orthorhombic Sr₃Ag₃Cd₂ (space group Cmcm) by r2SCAN → B_0 37 GPa
orthorhombic TiPdSi (space group Pnma), (210) slab by PET-MAD, on structures that it relaxed and DFT didn't (remark: on (210), with the saddle 0.28 eV below the gas) → activation energy for dissociative chemisorption of CO(g) (ML potential energies and geometries) 0.00 eV
MgS (space group F-43m), (110) surface, atoms: as cut, against: water by r2SCAN+rVV10 → E_vac − E_VBM (semilocal DFT) 5.73 eV, EA (semi-local DFT) 1.51 eV
Mg2InAsN4 (space group Pmn21) by HSE06 → calculated energy band gap 3.03 eV
YHf3N4 (space group Pm-3m) by r2SCAN → V/N 12.2 A^3/atom
Mo3Ru (space group Pm-3n), (100) surface by RPBE → H adsorption energy (RPBE) -0.65 eV, energy of adsorption of OH (GGA-RPBE) -1.274 eV, ΔE_H* − ΔE_OH* from RPBE 0.63 eV
monoclinic Nd₅Ir₂O₁₂ (space group C2/m) by r2SCAN → rigidity modulus 63 GPa, modulus of elasticity 165 GPa
orthorhombic Ca₂Pd₄Al₃ (space group Cmce) by r2SCAN+rVV10 → B_0 104 GPa
triclinic Be₈Sn₇SiAs₁₂P₄ (space group P1), (11̄0) slab by r2SCAN (remark: may be polar) → surface energy σ 0.94 J/m^2
rhombohedral Pd₁₂Au₆Sn (space group R3̄), (0001) slab by r2SCAN → work function Φ 5.22 eV
rhombohedral Ge₅TeSe₄ (space group R3m), (112̄0) slab by r2SCAN+rVV10 → ionization potential 5.01 eV
tetragonal GdMn₂Ge₂ (space group I4/mmm), (001) slab by r2SCAN (remark: on the Gd side of (001), N next to Gd, H to Gd and Ge) → energy barrier for dissociating gaseous NH₃ on the surface (r²SCAN) 0.22 eV, E_a(NH₃* dissociation, r2SCAN) 1.05 eV, r2SCAN transition-state energy for NH₃ dissociation 0.222 eV
hexagonal Hf₂TiN (space group P6₃/mmc), (101̄0) slab by r2SCAN (remark: on (10−10), with the saddle 0.91 eV below the gas) → energy barrier for dissociating gaseous H₂O on the surface (r²SCAN) 0.00 eV
beta-PbO (space group Pbcm) by r2SCAN → splitting between the top two valence bands at the VBM 0.39 eV
rhombohedral MnNi₄Zn₃ (space group R3̄m), (0001) slab by r2SCAN → surface energy σ 2.04 J/m^2
monoclinic Sc₄SiTe₃ (space group P2/c) by r2SCAN+rVV10 → particle elongation (Gibbs–Wulff construction) 1.05, degree of flatness of the equilibrium particle shape 1.04, area fraction of the dominant facet family in the Wulff shape 51 %, area-averaged γ of the equilibrium crystal shape (ECS) 0.72 J/m^2, formation energy of a 5-nanometer particle -1.101 eV/atom, sphericity of the Wulff shape 0.85